Calculated properties

At the GGA-PBE level, the point defect S_C (site 3 of 5) in monoclinic Si₆C₅Ge (space group Cm, #8) (site fraction 1/15) shows a lattice constant a of 11.16 Å, a lattice constant b of 3.192 Å, a lattice constant c of 9.800 Å, a mean distance from the doped site to its nearest neighbour of 2.177 Å and a change in volume per atom of 3.656 %. At the GGA-PBE level, the (111) diamond-cubic Ge surface (hydrogen-terminated film, 16.6 Å thick) shows a calculated smallest direct gap of 0.186 eV. At the PBE+D3(BJ) level, a sheet of ZnI2O6 (space group P3) (2 layers) (remark: doubtful) shows a mean distance to the nearest neighbour of 1.866 Å and a mean spacing of the layers of 4.655 Å. According to DFT-LDA, the (001) monoclinic ZrO₂ surface (space group P2₁/c, #14) (10.6 Å thick) has an ionization energy of 7.47 eV. According to GGA-PBE, the (100) orthorhombic Hg₃In surface (space group Pmmn, #59) (11.4 Å thick) has a mean distance to the nearest neighbour of 3.274 Å, a distance between the film's outermost nuclei of 8.908 Å and a shortest distance between two atoms of 3.242 Å. According to GGA-PBE, a (001) thin film of NiSi (thickness ≈ 8 Å, Pd substituted for the outermost Ni) has a density of states within about 0.2 eV of the Fermi level of 0.411 states/eV per atom. According to r²SCAN, cubic Pt₃Au (space group Pm3̄m, #221) has a volume of 15.8 Å³/atom. At the GGA-PBEsol level, the (100) monoclinic Ta₂NbC₃ surface (space group C2/m, #12) (13.3 Å thick) shows a surface energy of 1.78 J/m2.